Computed values

Crystal  Space group  Theory  Result  measured
Sc4Ru7Ge6  Im-3m  r²SCAN  crystal density 8.24 g/cm3; decomposition energy ΔEd (compound minus competing phases) 12 meV/atom; cohesive energy Ec 5.56 eV per atom; electronic DOS g(EF) 0.67 per eV per atom  -
Gd3Os  Pnma  r²SCAN  crystal density 10.06 g/cm3; decomposition energy ΔEd (compound minus competing phases) -7 meV/atom; electronic DOS g(EF) 0.68 per eV per atom  -
Mg2Ni2H5  P4/mmm  r²SCAN  crystal density 4.02 g/cm3; decomposition energy ΔEd (compound minus competing phases) 38 meV/atom; cohesive energy Ec 2.92 eV per atom; electronic DOS g(EF) 0.13 per eV per atom  -
CuTaNbS4  P3m1  r²SCAN  crystal density 6.08 g/cm3; decomposition energy ΔEd (compound minus competing phases) 34 meV/atom; electronic DOS g(EF) 0.32 per eV per atom  -
PbHg2O4  C2/m  r²SCAN  crystal density 10.18 g/cm3; decomposition energy ΔEd (compound minus competing phases) 27 meV/atom; cohesive energy Ec 2.78 eV per atom  -
Ni9O10  P-1  r²SCAN  crystal density 6.50 g/cm3; decomposition energy ΔEd (compound minus competing phases) 34 meV/atom; cohesive energy Ec 4.83 eV per atom  -
CeCo4B4-type YRh4B4  -  r²SCAN  crystal density 8.64 g/cm3; decomposition energy ΔEd (compound minus competing phases) 19 meV/atom; cohesive energy Ec 6.27 eV per atom; electronic DOS g(EF) 0.47 per eV per atom  -
TlSe-type In0.5Ga0.5Te  -  r2SCAN+rVV10  crystal density 6.12 g/cm3; decomposition energy ΔEd (compound minus competing phases) 79 meV/atom; cohesive energy Ec 3.02 eV per atom; electronic DOS g(EF) 0.05 per eV per atom  -
HfV2O7  Pa-3  r2SCAN+U  crystal density 3.73 g/cm3; decomposition energy ΔEd (compound minus competing phases) -39 meV/atom  -
sodium monouranate (Na2UO4)  Pbca  r²SCAN  crystal density 5.75 g/cm3; cohesive energy Ec 5.51 eV per atom  Na2UO4 (orthorhombic, Fmmm): density 5.51 g/cm³
Ag2HgSiSe2S2  C2  r²SCAN  crystal density 5.79 g/cm3; decomposition energy ΔEd (compound minus competing phases) 37 meV/atom; cohesive energy Ec 3.10 eV per atom  -
åkermanite-type Sr2CoSi2O7  -  r2SCAN+U  crystal density 4.01 g/cm3; decomposition energy ΔEd (compound minus competing phases) -17 meV/atom  -
silver(I) phosphate (Ag3PO4)  P-3m1  r²SCAN  crystal density 6.29 g/cm3; decomposition energy ΔEd (compound minus competing phases) 13 meV/atom; cohesive energy Ec 4.14 eV per atom  Ag3PO4 (P-43n): density 6.4 g/cm³
Mg3Fe20B6  Fm-3m  r²SCAN  crystal density 6.64 g/cm3; decomposition energy ΔEd (compound minus competing phases) 44 meV/atom; cohesive energy Ec 4.78 eV per atom; electronic DOS g(EF) 0.39 per eV per atom  -
LiTiVO4  Imma  r2SCAN+U  crystal density 3.84 g/cm3; decomposition energy ΔEd (compound minus competing phases) -2 meV/atom  -
Pd2Se3  Pmmn  r²SCAN  crystal density 6.00 g/cm3; decomposition energy ΔEd (compound minus competing phases) 10 meV/atom; cohesive energy Ec 3.50 eV per atom  -